Computed values

| compound | symmetry | theory | result |
|---|---|---|---|
| rhombohedral Ba4RhRe2O12 | R3m | HSE06 hybrid DFT | largest absolute integrated magnetization in any Re atomic sphere 0.37 μB |
| rhombohedral BiNi2FeO6 | R3 | HSE06 hybrid DFT | largest absolute integrated magnetization in any Fe atomic sphere 4.01 μB; largest absolute integrated magnetization in any Ni atomic sphere 1.70 μB; largest absolute integrated magnetization in any O atomic sphere 0.13 μB |
| triclinic Pb7Fe7F34 | P-1 | HSE06 hybrid DFT | largest absolute integrated magnetization in any Fe atomic sphere 4.09 μB; largest absolute integrated magnetization in any F atomic sphere 0.12 μB |
| triclinic RbBiCuBr6 | P1 | HSE06 hybrid DFT | largest absolute integrated magnetization in any Cu atomic sphere 0.59 μB |